Computed values

polar orthorhombic (Pca21) Hf0.5Zr0.5O2 with Ti on 12.5% of the cation sites, stress-free, one quasi-random Hf14Zr14Ti4O64 cell, single domain, axis 1 the long one and 3 along the polarization as counted from fluorite | GGA-PBEsol (remark: not checked against measurements; uncertain, as one strain is very soft; functionals disagree widely) | piezoelectric charge coefficient (d33) -3.2 pm/V
gaseous CHICO, 10 Pa in 100 Pa of N2 | unimolecular rate theory on ωB97M(2)//PBE0-D3(BJ) (remark: the same calculation in ωB97M-V missed its lab check on main-group rates; faster routes may be missing) | log10 of an upper bound on the total one-step unimolecular decomposition rate in s⁻¹ at 100 °C -19.0 | log10 of an upper bound on the total one-step unimolecular decomposition rate in s⁻¹ at 200 °C -12.4 | log10 of an upper bound on the total one-step unimolecular decomposition rate in s⁻¹ at 300 °C -8.2 | log10 of an upper bound on the total one-step unimolecular decomposition rate in s⁻¹ at 400 °C -5.2 | temperature at which the upper bound on the total single-step unimolecular decomposition rate constant reaches 0.01 s⁻¹ 565 °C
free-standing (100) film of 6 cation layers cut from body-centred tetragonal (P42/mnm) AlN, indexed on a 5.3 × 5.3 × 3.1 Å cell, bare | r²SCAN+rVV10 (remark: not checked against measurements) | layer-averaged bond length for cation layer 1 (layer 1 outermost, both faces averaged) 1.831 Å | layer-averaged bond length for cation layer 2 (layer 1 outermost, both faces averaged) 1.874 Å | layer-averaged bond length for cation layer 3 (layer 1 outermost, both faces averaged) 1.881 Å
amorphous InGaO_x (In/Ga = 1/2), O atom (bonded to 3 Ga at 1.83 to 1.99 Å), defect-free, quenched sample 2 | HSE06 on r²SCAN geometries (remark: such values missed their lab check; a learned potential made the glass) | C_Q (e²qQ/h) of ¹⁷O 5.50 MHz